First-principles data

When nickel germanide [F-43m, no. 216] is calculated with SCAN (remark: doubtful: it includes the strain energy of another functional's geometry), the formation energy is 0.3 eV per atom.
When FePt6Ni [P4/mmm] is calculated with PBEsol, the volume is 14 Å³ per atom.
We ran PBEsol on H8Zn3P2O12 [P2_1/c, no. 14] and found that its electron effective mass is 0.43 electron masses.
We ran PBEsol on wurtzite ZnTe [P63mc] (+2% uniaxial strain along [11-20], other dimensions held) and found that its hole mass (harmonic mean over directions) is 0.228 m_e, its energy relative to the unstrained cell is 2.370 meV/atom and its uniaxial stress, positive in tension is 1.620 GPa. Measurements on unstrained ZnTe (zincblende, F-43m) find a hole mass of 0.68 m_e (300 K).
We ran r2SCAN on AlLaC [Cmcm, no. 63] and found that its density is 5.211 g/cm³, its mean distance to the nearest neighbour is 2.255 Å, its lattice constant a is 3.494 Å, its lattice constant b is 11.88 Å, its lattice constant c is 5.462 Å and its mean distance from the La site to its 4 nearest neighbours is 2.679 Å.
When Ti2Te3 [R-3, no. 148] ((10-10) plane strained biaxially by +1.5%) is calculated with LDA, the density of states within about 0.2 eV of the Fermi level is 0.803 states/eV per atom.
When Ti3HfSi2C6 [P3m1, no. 156] (+1.6% [11-20] uniaxial strain) is calculated with PBEsol+DMFT, the largest lasting moment of a d shell in the paramagnet is 0.049 μB and the largest instantaneous moment of a d shell is 1.466 μB.
We ran LDA on Zn2MgBa [R3m, no. 160] (+2% [0001] uniaxial strain) and found that its density of states within about 0.2 eV of the Fermi level is 0.718 states/eV per atom, its mean Fermi velocity is 4.099 10⁵ m/s, its energy relative to the unstrained cell is 1.160 meV/atom and its uniaxial stress, positive in tension is 0.815 GPa.